First-principles data

[DFT-PBEsol] ZnGeN2 [#26]: total-energy difference E − E(ordered Pna21) = 22.32 meV per atom